Simulation summary

Within SCAN+rVV10, the (100) surface plane of tetragonal SrAg2Al2 in I4/mmm (d_slab = 6.5 Å) (remark: doubtful: it includes the strain energy of another functional's geometry) is found to have a surface energy γ of 1.1 J/m^2.
The (001) surface plane of tetragonal Ir4Rh3 in I4/mmm (d_slab = 13.3 Å) was studied in MACE-MPA-0 (machine-learned potential), where its surface energy γ equals 2.3 J/m^2.
Within MACE-MPA-0 (machine-learned potential), the (110) surface of Hf4FeGa in P4/mcc (9.0 Å film) is found to have a surface energy γ of 1.6 J/m^2.
Within N12, the (110) surface plane of tetragonal Cu4Al in I4/m (d_slab = 12.2 Å) (remark: doubtful: it includes the strain energy of another functional's geometry) is found to have a surface energy γ of 1.8 J/m^2.
Within HSE03, the (100) surface plane of monoclinic CoCuAl in P21/m (d_slab = 3.8 Å) (remark: doubtful: it includes the strain energy of another functional's geometry) is found to have a surface energy γ of 1.7 J/m^2.
The (100) surface plane of tetragonal SrGaAlSe4 in P4/nbm (d_slab = 11.5 Å) was studied in HSE, where its surface energy γ equals 0.2 J/m^2.
Within GGA-PBEsol, the (11-20) surface plane of trigonal Ru2RhCo3 in P3m1 (d_slab = 3.9 Å) is found to have a surface energy γ of 3.0 J/m^2.
Within r²SCAN, the (10-11) surface plane of rhombohedral Sc4S in R-3m (d_slab = 8.8 Å) (remark: doubtful: the cells may differ in a second way, such as a distortion that only some of them made, so their differences needn't come from the stated change) is found to have a surface energy γ of 1.0 J/m^2.
The (001) surface plane of high-pressure orthorhombic iron tetraphosphide (d_slab = 10.9 Å) was studied in PBEsol+U (remark: doubtful: it includes the strain energy of another functional's geometry), where its surface energy γ equals 1.4 J/m^2.
Within WC, the (010) surface plane of monoclinic LiMgCl2Br in P21/m (d_slab = 11.3 Å) (remark: doubtful: it includes the strain energy of another functional's geometry) is found to have a surface energy γ of 0.3 J/m^2.
The (11-20) surface of Mg4IrPtSi2 in P-6m2 (10.5 Å film) was studied in GGA-PBEsol, where its surface energy γ equals 1.4 J/m^2.
The (100) surface plane of orthorhombic LiSrBi in Pnma (d_slab = 8.1 Å) was studied in WC (remark: doubtful: it includes the strain energy of another functional's geometry), where its surface energy γ equals 0.8 J/m^2.
The (11-20) surface of LaPbSbO6 in P312 (10.9 Å film) was studied in GGA-PBEsol, where its surface energy γ equals 1.1 J/m^2.
The (10-10) surface plane of trigonal CdCo2F6 in P-31m (d_slab = 17.9 Å) was studied in r²SCAN+rVV10 (remark: doubtful: it includes the strain energy of another functional's geometry), where its surface energy γ equals 1.0 J/m^2.
Within HSE, the (100) surface plane of orthorhombic Y2Co2Zn in Immm (d_slab = 6.1 Å) (remark: doubtful: it includes the strain energy of another functional's geometry) is found to have a surface energy γ of 1.5 J/m^2.
Within PET-OMat-S (machine-learned potential), the (100) surface of BaMg2Ga6 in Immm (6.5 Å film) is found to have a surface energy γ of 0.6 J/m^2.